DFT results

Formula	Symmetry	Theory	Energy of formation [eV per atom]
tetragonal Mn$_2$RhPt$_9$	#123	r2SCAN	-0.3
orthorhombic CuNiPdO$_4$	#74	r2SCAN+U	-0.8
orthorhombic BaNiAl$_4$	#63	r2SCAN	-0.3
tetragonal La$_2$Ir$_4$GaP$_3$	#115	r2SCAN	-1.0
tetragonal Mn$_2$RuIr$_9$	#123	r2SCAN	-0.2
Ta2Se2S	P21/m	r2SCAN	-1.0
tetragonal Mg$_4$Pd$_5$In	#123	r2SCAN	-0.7
Ni5Au	Cmmm	r2SCAN	0.1
orthorhombic Ta$_2$Nb$_3$O$_{12}$	#60	r2SCAN	-2.9
BaYPt2P2	P-3m1	r2SCAN	-1.4
monoclinic LaCe$_3$Y$_2$N$_6$	#12	r2SCAN	-1.7
hexagonal HfCo$_6$P$_4$	#187	r2SCAN	-0.7